First-principles data

Crystal & Symmetry & Case & Functional & Remark & Result \\
\hline
La3RuTe2 & I4/mmm & Ba substituting for La (6-fold site), 1 in 15 & DFT (r2SCAN) & - & ΔE_sub 0.60 eV \\
monoclinic Y3Pt2Ni & P2_1/m & - & MACE-MPA-0 (machine-learned potential) & without LO-TO splitting & highest phonon wavenumber at q = 0 (without LO–TO splitting) 159 cm-1 \\
monoclinic La2Ru2Ir2AsP3 & C2 & - & MACE-MPA-0 (machine-learned potential) & - & average volume per atom 18.0 Å3/atom \\
tetragonal SrCaNb2O6(100) surface & I-42m & 5.6 Å slab & hybrid DFT (HSE06) & - & workfunction 2.71 eV \\
PtFeO2 & - & slab cut parallel to the (11-20) plane, about 8 Å thick, orientation given in the ordered crystal's axes, with nickel in place of the outermost iron & hybrid DFT (HSE06) & doubtful: the cells may be in different spin or electronic states, so their differences needn't come from the stated change & workfunction 4.41 eV \\
tetragonal Pd3AuZn4 & P4/mmm & Hg at the Au position, sublattice concentration 1/4 & GAM & - & electronic density of states near the Fermi level (within about 0.4 eV) 0.294 states/eV per atom \\
PdPtGe & P4/nmm & (100) surface, 7.7 Å film & DFT (r2SCAN) & - & γ_surf 1.35 J/m2 \\
rhombohedral Mg2Pt3Ga2 & R-3m & neutral C at an interstitial site, supercell size: 28 atoms & vdW-DF & - & electronic density of states near the Fermi level (within about 0.4 eV) 0.294 states/eV per atom \\
monoclinic ordered ZnSe0.5Te0.5(010) surface & Cm & 4.1 Å slab & DFT (r2SCAN) & - & ionization potential 5.82 eV \\
hexagonal Ti5Si3 (pentatitanium trisilicide) & P6_3/mcm & Cr at the Ti position (15-fold site), sublattice concentration 1/20 & HSE12s & - & electronic density of states near the Fermi level (within about 0.4 eV) 0.417 states/eV per atom; degree of spin polarisation around E_F 3.59 %; maximum spin magnetic moment on a single atom 3.537 μ_B \\
Sc3PdAl3Si2 & P-62m & (10-10) surface, 11.4 Å film & r²SCAN+D3(BJ) & - & workfunction 3.30 eV \\
rhombohedral SrCrF6(11-20) surface & R-3m & 3.6 Å slab & MS0 & - & net magnetic moment μ 0.25 μ_B/atom \\
monoclinic Mg2La8In(001) surface & C2/m & 15.2 Å slab & SOGGA & - & calculated bandgap 0.00 eV \\
monoclinic Al5NAs3Sb & Cm & Si at the As position (site 1 of 3), sublattice concentration 1/18 & DFT (r2SCAN) & - & length of lattice vector a 20.43 Å; cell length b 3.847 Å; c lattice constant 5.480 Å; mean dopant–neighbour distance over the 4 closest atoms 2.380 Å; relative change in mean atomic volume -0.108 % \\
monoclinic Cd5S2Se2Te(010) surface & Cm & 8.6 Å slab & DFT-PBEsol & - & γ_surf 0.33 J/m2 \\
orthorhombic La2AgCu3As4 & C222 & Ge at the As position (site 2 of 3), sublattice concentration 1/12 & MACE-MPA-0 (machine-learned potential) & - & ΔE_sub 0.14 eV \\
PtCuAl4 & C2/m & (001) surface, 14.1 Å film & DFT-PBEsol & - & electronic density of states near the Fermi level (within about 0.2 eV) 0.392 states/eV per atom \\
orthorhombic ZrPtGe(010) surface & Pnma & 7.9 Å slab & v2-sregTM & - & calculated bandgap 0.00 eV \\
scheelite-type barium molybdate & I4_1/a & Li at the Mo position, sublattice concentration 1/8 & RS-DDH & - & calculated energy of the lowest unoccupied state relative to the highest occupied state 0.000 eV; net magnetic moment of the simulation cell (spin only) 5 μ_B; maximum spin magnetic moment on a single atom 1.068 μ_B \\
trigonal MgCdZnSe3 & P3m1 & As at the Se position (next to 1 Cd and 3 Mg), sublattice concentration 1/12 & DFT-PBEsol & doubtful: the moment doesn't fit the electron count, so bands are partly filled on this k-mesh & net magnetic moment of the simulation cell (spin only) 0.778 μ_B; maximum spin magnetic moment on a single atom 0.272 μ_B \\
orthorhombic Ca3Al2Si2(100) surface & Immm & 10.2 Å slab & HSE12 & doubtful: it includes the strain energy of another functional's geometry & γ_surf 1.25 J/m2 \\
Ba5AgZn4 & P4/mmm & - & optB88-vdW & - & electronic density of states near the Fermi level (within about 0.2 eV) 0.785 states/eV per atom \\
tetragonal Ba3LaO4(100) surface & I4/mmm & 13.4 Å slab & r²SCAN+D4 & - & γ_surf 0.46 J/m2 \\
monoclinic Ba3Al2Ge4(010) surface & C2/m & 8.7 Å slab & DFT-PBEsol & - & workfunction 3.14 eV \\
MgYPt4Al2 & - & slab cut parallel to the (11-20) plane, around 9 Å in thickness, indices relative to the ordered structure's axes & hybrid DFT (HSE06) & - & calculated bandgap 0.00 eV \\
CaNi2Cu4 & I4/mmm & (101) surface, 11.3 Å film & mBEEF & doubtful: it includes the strain energy of another functional's geometry & γ_surf 1.45 J/m2 \\
tetragonal Ti5Pd & P4/mmm & - & DFT (r2SCAN) & - & ΔH_f -0.18 eV atom⁻¹ \\
orthorhombic Ti5Co6Ni(001) surface & Immm & 5.9 Å slab & hybrid DFT (HSE06) & - & workfunction 4.42 eV \\
BaLa2Te4 & Cmcm & Bi substituting for Te (next to 2 Ba and 2 La), 1 in 16 & HSEsol & - & calculated width of the largest electronic gap close to E_F 0.726 eV; calculated energy of the lowest unoccupied state relative to the highest occupied state 0.726 eV; net magnetic moment of the simulation cell (spin only) 1 μ_B; maximum spin magnetic moment on a single atom 0.451 μ_B \\
orthorhombic Co6Ga5Al(010) surface & Cmmm & 6.0 Å slab & hybrid DFT (HSE06) & - & calculated bandgap 0.00 eV \\
orthorhombic Cd6Se5Te & Pmm2 & neutral Te self-interstitial, supercell size: 24 atoms & DFT (r2SCAN) & - & maximum host-atom displacement Δr_max 1.266 Å \\
trigonal BSe (boron monoselenide) & P-3m1 & freestanding sheet, 1-layer & r²SCAN+D3(BJ) & - & ionization potential 5.88 eV \\